Computed values

With DFT (r2SCAN), we obtain for Ba₄GeP [P4/mmm] (+1.8% shear strain between [110] and [001]) an electronic density of states near the Fermi level (within about 0.2 eV) of 0.629 states/eV per atom, an E(ε) − E(0) of 0.289 meV per atom and a shear stress τ of 0.130 GPa.
Calculations on PtRh₄Ti₅ [P4/mmm] with r2SCAN+rVV10 yield an electronic density of states near the Fermi level (within about 0.2 eV) of 1.111 states/eV per atom.
Calculations on CaMgSb [I4/mmm] with DFT (r2SCAN) yield an electronic density of states near the Fermi level (within about 0.2 eV) of 0.206 states/eV per atom, a Hill shear modulus of 32.32 GPa, a Hill-averaged Young's modulus of 78.70 GPa, a C11 of 87.56 GPa, a C12 of 37.67 GPa and a C13 of 17.15 GPa.
Calculations on Ca₂YS₃ [P3̄m1] with SCAN+rVV10 yield an electronic density of states near the Fermi level (within about 0.2 eV) of 0.216 states/eV per atom.
Calculations on BaPdP [P6̄m2] with r2SCAN+rVV10 yield an electronic density of states near the Fermi level (within about 0.2 eV) of 0.493 states/eV per atom and an average band velocity magnitude at EF of 5.305 10⁵ m/s.
With DFT (r2SCAN), we obtain for InAl₃N₂As₂ [P3m1] an electronic density of states near the Fermi level (within about 0.2 eV) of 0.054 states/eV per atom.
Calculations on HfTiTe4 [P2/m] (at 1.5 GPa) with r2SCAN+rVV10 yield an electronic density of states near the Fermi level (within about 0.2 eV) of 0.327 states/eV per atom.
Calculations on AuInAg2 [P4mm] (on the lattice of AuInSn2) with r2SCAN-L yield an electronic density of states near the Fermi level (within about 0.2 eV) of 0.355 states/eV per atom.
Calculations on Au₃P₂ [P4̄m2] with DFT (r2SCAN) yield an electronic density of states near the Fermi level (within about 0.2 eV) of 0.409 states/eV per atom, a ħω_p (directional average) of 6.902 eV, an in-plane Drude plasma frequency of 7.654 eV, a bare c-axis plasma frequency ωp,c of 5.074 eV, a directionally averaged resistivity–mean free path product of 9.654 10⁻¹⁶ Ω m² and an in-plane ρ0 × λ (⊥ c) of 7.939 10⁻¹⁶ Ω m².
Calculations on La₃YBi₄ [Cmmm] with DFT (PBEsol) yield an electronic density of states near the Fermi level (within about 0.2 eV) of 0.151 states/eV per atom, a Hill shear modulus of 28.75 GPa, a Hill-averaged Young's modulus of 73.28 GPa, a Poisson's ratio νH in the Hill approximation of 0.274, a vL (polycrystal) of 3.361 km/s and a vt (polycrystal) of 1.874 km/s.
Calculations on L12 Ag₃In (-0.5% uniaxial strain along [111]) with HISS yield an electronic density of states near the Fermi level (within about 0.2 eV) of 0.233 states/eV per atom and an average band velocity magnitude at EF of 14.95 10⁵ m/s.
With DFT (PBEsol), we obtain for InGaSb₂ [P2/m] (on the lattice of InAuSb2) an electronic density of states near the Fermi level (within about 0.2 eV) of 0.549 states/eV per atom.
Calculations on NiCuAs₂ [P3̄m1] with GAM yield an electronic density of states near the Fermi level (within about 0.2 eV) of 0.344 states/eV per atom and an average band velocity magnitude at EF of 6.850 10⁵ m/s.
With DFT (r2SCAN), we obtain for ZrPt₈ [I4/mmm] an electronic density of states near the Fermi level (within about 0.2 eV) of 0.882 states/eV per atom.
With hybrid DFT (HSE06), we obtain for TiAl3-type Pd₃In (+1.5% uniaxial strain along [110]) an electronic density of states near the Fermi level (within about 0.2 eV) of 0.267 states/eV per atom, an average band velocity magnitude at EF of 9.467 10⁵ m/s, an E(ε) − E(0) of 1.017 meV per atom and a σ (uniaxial, tension positive) of 1.285 GPa.
With r2SCAN+SOC, we obtain for AuCuIn4 [P4/mmm] (+1% biaxial strain in the (110) plane) an electronic density of states near the Fermi level (within about 0.2 eV) of 0.329 states/eV per atom, an E(ε) − E(0) of 1.222 meV per atom and a ⟨σ∥⟩ (tension positive) of 0.989 GPa.
Calculations on Zn₅Ag [P4/mmm] with hybrid DFT (HSE06) yield an electronic density of states near the Fermi level (within about 0.2 eV) of 0.231 states/eV per atom.
With DFT (LDA), we obtain for laitakarite (Bi₄Se₂S) (at 3 GPa) an electronic density of states near the Fermi level (within about 0.2 eV) of 0.080 states/eV per atom.
With BEEF-vdW, we obtain for CuAsS [Pmn2₁] (on the lattice of NiAsS) an electronic density of states near the Fermi level (within about 0.2 eV) of 0.366 states/eV per atom.
With hybrid DFT (HSE06), we obtain for Ta₂MoN₃ [R32] (-1% uniaxial strain along [0001]) an electronic density of states near the Fermi level (within about 0.2 eV) of 0.297 states/eV per atom, an E(ε) − E(0) of 2.342 meV per atom and a σ (uniaxial, tension positive) of -7.677 GPa.
Calculations on FeCu2Ga4 [I4/mmm] (-3% biaxial strain in the (100) plane, other dimensions held) with hybrid DFT (HSE06) yield an electronic density of states near the Fermi level (within about 0.2 eV) of 0.316 states/eV per atom, an E(ε) − E(0) of 24.66 meV per atom and a ⟨σ∥⟩ (tension positive) of -10.12 GPa.
Calculations on Ti₃Os [Immm] with DFT (r2SCAN) yield an electronic density of states near the Fermi level (within about 0.2 eV) of 1.004 states/eV per atom and an average band velocity magnitude at EF of 2.755 10⁵ m/s.
With r2SCAN+SOC, we obtain for SrLa2Se3 [P-3m1] an electronic density of states near the Fermi level (within about 0.2 eV) of 0.412 states/eV per atom.
With hybrid DFT (HSE06), we obtain for Ti5Pd3 [P4/mmm] an electronic density of states near the Fermi level (within about 0.2 eV) of 0.532 states/eV per atom.
With r2SCAN+SOC, we obtain for TaTi2Mo5 [I4/mmm] an electronic density of states near the Fermi level (within about 0.2 eV) of 0.928 states/eV per atom.
Calculations on NbSe [P6̄m2] (on the lattice of NbS) with MS2 yield an electronic density of states near the Fermi level (within about 0.2 eV) of 0.543 states/eV per atom and an average band velocity magnitude at EF of 6.012 10⁵ m/s.
With r2SCAN+rVV10, we obtain for Mo₂GaC MAX phase [P6₃/mmc] (+2% biaxial strain in the (0001) plane, other dimensions held) an electronic density of states near the Fermi level (within about 0.2 eV) of 0.561 states/eV per atom, an E(ε) − E(0) of 13.13 meV per atom and a ⟨σ∥⟩ (tension positive) of 7.728 GPa.
With DFT (PBEsol), we obtain for TiIrRhIn [I4̄m2] (+1% biaxial strain in the (001) plane, other dimensions held) an electronic density of states near the Fermi level (within about 0.2 eV) of 0.307 states/eV per atom, an average band velocity magnitude at EF of 6.107 10⁵ m/s, an E(ε) − E(0) of 4.238 meV per atom and a ⟨σ∥⟩ (tension positive) of 4.388 GPa.
Calculations on TiZrTaS6 [P3m1] with r2SCAN+D3(BJ) yield an electronic density of states near the Fermi level (within about 0.2 eV) of 0.330 states/eV per atom, a Hill shear modulus of 30.04 GPa, a Hill-averaged Young's modulus of 73.03 GPa, a C11 of 153.3 GPa, a C12 of 33.79 GPa and a C13 of 9.23 GPa.
Calculations on CaMgAu2 [P4/mmm] (+2.4% shear strain between [100] and [001]) with MGGAC yield an electronic density of states near the Fermi level (within about 0.2 eV) of 0.375 states/eV per atom and an average band velocity magnitude at EF of 8.593 10⁵ m/s.
With DFT (r2SCAN), we obtain for Zn₂AgGa [P4/mmm] an electronic density of states near the Fermi level (within about 0.2 eV) of 0.289 states/eV per atom, a ħω_p (directional average) of 9.843 eV, an in-plane Drude plasma frequency of 10.17 eV, a bare c-axis plasma frequency ωp,c of 9.151 eV, a directionally averaged resistivity–mean free path product of 7.492 10⁻¹⁶ Ω m² and an in-plane ρ0 × λ (⊥ c) of 6.915 10⁻¹⁶ Ω m².
Calculations on PdNiCuIn [I-4m2] with DFT (PBEsol) yield an electronic density of states near the Fermi level (within about 0.2 eV) of 0.326 states/eV per atom, an average band velocity magnitude at EF of 7.806 10⁵ m/s, a Hill shear modulus of 52.49 GPa, a Hill-averaged Young's modulus of 142.2 GPa, a C11 of 201.9 GPa and a C12 of 138.7 GPa.